Computed values

*CH₃C(CH)N + *O → *CH₂C(CH)N + *OH on Mo(111); harmonic transition-state theory on r2SCAN+rVV10//rev-vdW-DF2 (remark: the same calculation in rev-vdW-DF2 missed its lab check on barriers); log10 of the forward rate constant in site⁻¹ s⁻¹ at 200 °C and unit coverages 1.5; log10 of the forward rate constant in site⁻¹ s⁻¹ at 300 °C and unit coverages 3.4; log10 of the forward rate constant in site⁻¹ s⁻¹ at 400 °C and unit coverages 4.7; log10 of the backward rate constant in site⁻¹ s⁻¹ at 300 °C and unit coverages 8.3
reaction Ru(tmm)(CO)3* + O* → Ru(tmm)(CO)2* + CO2* on Ru(0001) precovered with 5.0 O per nm², 1.59 nm² cell, tmm: trimethylenemethane; harmonic transition-state theory on r2SCAN+rVV10//rev-vdW-DF2 (remark: the same calculation in rev-vdW-DF2 missed its lab check on clean surfaces' barriers; may be too fast, as any rise to the separated fragments isn't counted); log10 of the forward rate constant in site⁻¹ s⁻¹ at 200 °C and unit coverages -3.5; log10 of the forward rate constant in site⁻¹ s⁻¹ at 300 °C and unit coverages -0.7; log10 of the forward rate constant in site⁻¹ s⁻¹ at 400 °C and unit coverages 1.3